DFT results

Formula  Space group  System  Theory  Volume [Å³ per atom]
LuTaS4  C2/c  +1.5% uniaxial strain along [001]  PET-MAD-S 1.6 (machine-learned potential)  21.1
BaPt2B2C  I4/mmm  -  PET-OMat-S (machine-learned potential)  14.4